DFT results

SiO2(0001) (α-quartz, 9.7 geminal SiOH/nm²), ordered monolayer of the aminosilane C10H16F9NSi (O-H* + R-SiMe2(NMe2) → O-SiMe2R* + HNMe2, R = 1H,1H,2H,2H-perfluorohexyl), Γ = 1.95 molecules nm⁻², 2/cell
functional: rev-vdW-DF2
remark: this kind of calculation missed its lab check; such changes were mostly too negative
change in work function after coating, taken as the vacuum-level step with band bending neglected: -0.06 eV